- Ni substituting for Ru at the Σ7 (321)[-111] symmetric tilt grain boundary in CsCl-type RuAl, most stable site, one solute atom per 1.00 nm²: r2SCAN meta-GGA solute-to-nearest-Al distance for the Ni solute 2.41 Å, solute-to-nearest-Ru distance for the Ni solute 2.73 Å, Bader charge on the Ni solute atom -1.63 e, volume of the Voronoi polyhedron around the Ni solute 12.2 Å3
- H2O(ads) → OH(ads) + H(ads) on Me-amd-precovered (3.1 nm⁻²) Ru(0001), 1.59 nm² cell, Me-amd: N,N'-dimethylacetamidinate: rev-vdW-DF2 (remark: this method missed its lab check on clean surfaces' barriers) activation barrier relative to the adsorbed reactant 0.44 eV, E_a of the reverse step, with the products adsorbed apart as the reference 1.03 eV
- reaction of TiFI3 with HF to form TiF2I2 and HI in the gas phase: PBE0-D3(BJ)//ωB97X-D3(BJ) (remark: the same calculation in ωB97M-V missed its lab check on transition metals' reaction enthalpies) ΔH_r(T = 298 K) -27.5 kJ/mol
- a-Ga-Zn-O (cation ratio Ga:Zn = 5:1), O atom (bonded to 2 Ga and 1 Zn at 1.85 to 1.97 Å), quenched, defect-free, sample ID 5: r²SCAN with semicore states (remark: such values missed their lab check; a learned potential made the glass) ¹⁷O C_Q 5.10 MHz
- Ge(110):H (1 H per top Ge), etch step (*Ge)(*GeH)2GeBr + HF(g) → (*Ge)(*GeH)GeBrF + *GeH2 (HF breaking the Ge-Ge chain bond), lateral cell size: 1.36 nm²: HSE06-D3(BJ)//r²SCAN+rVV10 (remark: its k-points omit Γ, so the gap may be too wide) computed band gap of the thin slab before the reaction step, including surface states 2.46 eV, E_HOMO (slab, before reaction, vs. vacuum) -5.37 eV, slab conduction band minimum (CBM) including surface states, relative to vacuum, before reaction -2.92 eV, computed band gap of the thin slab at the transition state, including surface states 1.85 eV, computed E_g of the thin slab with adsorbed products, surface states included 2.19 eV
- the gas-phase dissociation CrO2H(NMe2) → Cr(O)H(NMe2) + O: PBE0-D3(BJ)//ωB97X-D3(BJ) (remark: not checked against measurements; the double hybrid and the other functionals disagree) bond cleavage energy at 0 K 4.88 eV
- (0001) surface of β-Si3N4 terminated by OH (6.0 nm⁻²) and NH (6.0 nm⁻²), etch step (*N)2SiF2 + HF(g) + H2O(g) → (*N)SiF3 + *NH + H2O(g) (HF breaking the Si-N back bond, with H2O as the proton's relay; once the site has reacted with 1 HF; the site also has a dative bond to *NH2), lateral cell size: 1.50 nm²: r²SCAN+rVV10 (remark: the surface is metastable, as it has a lower form) product Si-F bond length (new bond) 1.68 Å, product N-H bond length (new bond) 1.01 Å
- clean GaN(10-10) slab, surface Ga atom (bonded to 3 N, and to Pt of the adsorbate; level with the adsorbate-free surface's top heavy atom) beside reacted Pt(MeCp)Me3 (split into C8H13Pt (on Ga and N) and CH3 (on Ga)), θ = 1.01 nm⁻²: HSE06 ΔSCF on r²SCAN+rVV10 geometries (remark: its lab check passed, but had no case like this; its calibration, in a metal, may not carry over; other products may be lower) Ga 2p3/2 BE (vs. E_vac of the adsorbate-free surface, one-point calibration to experiment) 1121.53 eV
- amorphous In-Ga-Zn oxide (In:Ga:Zn = 1:4:1), In atom (bonded to 6 O at 2.12 to 2.42 Å), defect-free, quenched sample 3: LAK on r²SCAN geometries (remark: such values missed their lab check, which had only other elements; a learned potential made the glass) C_Q (e²qQ/h) of ¹¹⁵In -103 MHz
- hydroxylated bixbyite In2O3(111), with 3.4 bridging OH per nm², surface In atom (bonded to 5 O, and to O of the adsorbate; 1.4 Å below the adsorbate-free surface's top heavy atom) beside reacted acetylacetone (enol) (split into C5H7O2 (on In) and H (on O)), coverage 0.56 per nm²: HSE06 ΔSCF on r²SCAN+rVV10 geometries (remark: its calibration, in a metal, may not carry over; other products may be lower) In 3d5/2 BE (vs. E_vac of the adsorbate-free surface, one-point calibration to experiment) 448.37 eV
- Al3Sc [Pm-3m], free-standing 1.3 nm thick (110) film, 9 atomic layers, both faces Al-terminated, with 4.2 N atoms/nm² adsorbed in an ordered layer on the top face: PBEsol on rescaled r²SCAN geometries (remark: not checked against measurements) [E(slab + n N) − E(slab) − (n/2) E(N2)]/n without ZPE -1.14 eV
- reaction of [La(H2PO4)(H2O)8]²⁺ with H2PO4⁻ in water to give [La(H2PO4)2(H2O)7]⁺ and H2O, ligand, in any protonation state: phosphate: LC-ωPBE-D3(BJ)/SMD//B3LYP-D4 with no outer waters (remark: the same calculation in ωB97M-V/SMD missed its lab check; the method's mean absolute error on like measurements is 10.4 log units) lg K for complex formation at 25 °C 5.7
- Si2Cl6(ads) → 2 SiCl3(ads) on TaSi2(10-12) (Si-terminated) with a preadsorbed F coverage of 15.7 nm⁻², periodic surface cell of 1.53 square nanometres: RPBE//rev-vdW-DF2 (remark: the surface itself rearranges; the layer rearranges into a lower form than its reference; the layer has a lower arrangement that the search missed; the barrier may be far too high, as the path may not begin at the reactant's lowest pose; counts from the reactant's rearranged layer; the top may be too high, as its layer is in a higher form than the reactant's; the search may have missed a lower arrangement of the layer; may include a further rebuilding of the surface; further bonds break past the saddle; the reactant is unbound in this method, so this means little) activation barrier relative to the adsorbed reactant 5.41 eV
- otherwise H-terminated 3C-SiC(001)-(2×1) surface, reaction SiCl3CH3(g) → SiCl2CH3* + Cl* (dissociative adsorption) at the two atoms of one dimer (bare Si and bare Si), 1.52 nm² simulation cell: rev-vdW-DF2//r²SCAN+rVV10 (remark: not checked against measurements) precursor-state adsorption energy before reaction (negative = bound) -0.51 eV, ΔE_rxn from the separated reactants to the product -2.55 eV
- argutite (germania), Hg incorporated on the Ge sublattice (HgGe), charge 0, spin 1, about D2h symmetry, nucleus: Ge with 6 O at 1.84 to 1.93 Å, 2.95 Å from the atom with the most spin, mean of 2 alike: PBEsol on HSE06 geometries germanium-73 quadrupole coupling constant (QCC) -25.7 MHz, local spin population from Voronoi analysis -0.001 electrons
- PH3 surface species on a NiAl(100) slab with aluminum termination: optB88-vdW//rev-vdW-DF2 (remark: the same calculation in rev-vdW-DF2 missed its lab check) adsorption energy (negative values indicate binding) -0.88 eV
- hafnium disilicide (HfSi2) [Cmcm], freestanding 3.89 nm (010) film, 26 atomic planes, both surfaces ending in Si 2.10 Å above the adjacent Hf plane as cut: RPBE on rescaled r²SCAN geometries DOS at E_F 0.279 states/(eV atom)
- SiO2(101) (α-cristobalite, 4.9 single silanols/nm²), gain peak (mostly the O-H stretch of OH bonded to Si) in the infrared difference spectrum (after less before, reacting groups only, field normal to the surface, 20 cm-1 line width) of the step O-Hf(C5H5)2Cl* + H2O → O-Hf(C5H5)2(OH)* + HCl (earlier: HfCp2Cl2 binds at O-H and loses Cl as HCl), slab model with a cell area of 1.6 nm²: r²SCAN+rVV10 (remark: such values missed their lab check in r2SCAN+rVV10; the product may have lower forms) harmonic normal-mode frequency 3820 cm^-1
- Pd2Al3 [P-3m1], Ni2Al3-type (D5₁₃), [2-1-10] uniaxial-stress tension: RPBE tensile Cauchy stress σ at a strain of 1% 1.59 GPa, tensile Cauchy stress σ at a strain of 2.5% 3.85 GPa, tensile Cauchy stress σ at a strain of 5% 7.30 GPa, tensile Cauchy stress σ at a strain of 7.5% 10.3 GPa, tensile Cauchy stress σ at a strain of 10% 12.9 GPa, tensile Cauchy stress σ at a strain of 12.5% 14.9 GPa
- corundum (aluminum oxide), Y-vacancy pair (YAl–VAl), charge state -3: r2SCAN meta-GGA (remark: such values missed their lab check) initial-state ΔBE(O 1s) vs. defect-free crystal (single atom at r = 4.5 Å from defect center) -2.13 eV, initial-state ΔBE(O 1s) vs. defect-free crystal (single atom at r = 4.6 Å from defect center) -1.16 eV
- Ru2Al3 [I4/mmm], vacancy-assisted Sb migration, Al-site substitutional–vacancy pair, vacancy also on the Al site: optB86b-vdW on r²SCAN geometries (remark: the same calculation in r2SCAN missed its lab check; an upper bound) activation energy of diffusion at a fixed vacancy concentration 0.90 eV
- hydrogenated amorphous silicon carbonitride (a-SiCN:H, 21 at.% H, Si46N32C26H28 cell), reaction Si-N + H2 → Si-H + H-N of one molecule with one Si-N bond, a single 1.81 Å bond taken as typical, Si under attack has 3 Si–N and 1 Si–C bonds, leaving N bridges 3 Si with angles of 113° and 121° to the attacked bond: rev-vdW-DF2 on r²SCAN+rVV10 geometries (remark: barely checked against measurements; the glass is a bond-switching model; other bonds change too; this glass's gap and easiest reactions may be those of defects; probably about 0.2 eV too low, to judge by coupled cluster on molecules) energy of the transition state with respect to the separated reactants (free molecule and glass) 2.49 eV, E_act with respect to the molecule's most favorable state next to the bond 1.87 eV
- anatase titania, interstitial La diffusion, path: the lowest for long-range travel within one plane, charge +3: DFT (PBEsol) (remark: not checked against measurements) diffusion energy barrier 1.25 eV
- HZO (HfZrO4) [Pc], Ag incorporated on the Hf sublattice (AgHf), total spin moment of 0 μB in the -1 charge state and 1 μB in the -2 charge state: DD-r²SCAN double acceptor level (2-/-) above E_v 2.02 eV, double acceptor level (2-/-) below E_c 4.31 eV